crystal, symmetry, system, theory, remark, E_vac − E_VBM [eV]
GeS2, Fdd2, "(010) surface, 9.4 Å film", vdW-DF3-opt2, -, 6.40
GaSe2, P-1, "2D sheet, thickness of 4 layers", DFT-LDA, -, 4.80
(010)-oriented Cd3SSe2 surface, Cc, 19.1 Å thin film, WC, -, 5.68
(100)-oriented ordered Rb0.5Li0.5Br surface, Immm, 10.7 Å thin film, optB88-vdW, -, 6.05
Y5ScN6, C2/m, "(010) surface, 15.3 Å film", DFT (r2SCAN), -, 2.60
Mg2AgGaSe4, I-42m, "(100) surface, 8.9 Å film", HISS, -, 6.79
(010)-oriented Ga2SSeTe surface, Cc, 13.7 Å thin film, DFT (PBEsol), -, 5.37
(100)-oriented Cu2SiS3 surface, Cmc21, 16.2 Å thin film, DFT-LDA, -, 5.36
Mg2MnCl6, -, 2D sheet, r2SCAN+rVV10, -, 6.92
ZrSHCl, R3m, "2D sheet, thickness of 2 layers", DFT (PBEsol), doubtful, 6.70
Pt3TeSe5, R3, "2D sheet, thickness of 2 layers", mBEEF, doubtful, 5.52
YBiV2O8, I-4m2, "(100) surface, 10.8 Å film", DFT-LDA, -, 7.53
(010)-oriented ordered Cd0.4Zn0.6S surface, Cm, 3.9 Å thin film, HISS, -, 7.08
(010)-oriented PbCd3S4 surface, Cm, 4.2 Å thin film, DFT (PBEsol), doubtful: this method may have relaxed the cell to another structure than the given one, 5.64
(11-20)-oriented In5NAs3Sb surface, R3m, 4.2 Å thin film, SG4, -, 5.11
(001)-oriented Na2HgF4 surface, C2/m, 15.3 Å thin film, hybrid DFT (HSE06), -, 7.81
(100)-oriented CdHg2SSe2 surface, Cmc21, 19.2 Å thin film, BLYP, -, 5.26
(10-10)-oriented α-GaF3 surface, -, 7.2 Å thin film, hybrid DFT (HSE06), -, 11.36
(100)-oriented NaPSe3 surface, P-1, 17.6 Å thin film, DFT (PBEsol), -, 5.47
(10-11)-oriented Li2CaAg2P2 surface, R-3m, 10.9 Å thin film, GAM, -, 3.55
(100)-oriented Ba2InO3Br surface, P4/nmm, 10.6 Å thin film, N12-SX, -, 5.21
(100)-oriented Ca2SnO4 surface, Pbam, 8.6 Å thin film, r2SCAN+rVV10, -, 5.82
(100)-oriented TlCuBiCl6 surface, C2, 3.5 Å thin film, hybrid DFT (HSE06), -, 7.30
(010)-oriented Mg2CdZnSe4 surface, Cm, 10.4 Å thin film, r2SCAN+D3(BJ), -, 6.25
(010)-oriented Pb3SnSe2Te2 surface, Cm, 6.6 Å thin film, hybrid DFT (HSE06), -, 4.70
(100)-oriented Ni4ZnO5 surface, C2/m, 4.3 Å thin film, hybrid DFT (HSE06), not the ground state; doubtful, 7.58
Bi2Sb4SeTe8, Cm, "2D sheet, thickness of 2 layers", HSE06+D3, doubtful, 5.02
SrZnAsF, -, "(100) thin film, thickness: approx. 8 Å", DFT (r2SCAN), -, 3.77
Y2OBr2, C2/m, "2D sheet, thickness of 2 layers", HISS+SOC, doubtful: this k-mesh is coarse for a metal, 4.52
(100)-oriented ordered Sn0.25Si0.75 surface, Pmmn, "H-passivated thin film, t = 12.1 Å", DFT (r2SCAN), -, 4.79
(11-20)-oriented In5NP2Sb2 surface, R3m, 6.3 Å thin film, rev-vdW-DF2, "doubtful: the cells may differ in a second way, such as a distortion that only some of them made, so their differences needn't come from the stated change", 5.04
LiGaO2, I-42d, "(110) surface, 9.5 Å film", vdW-DF3-opt2, -, 6.49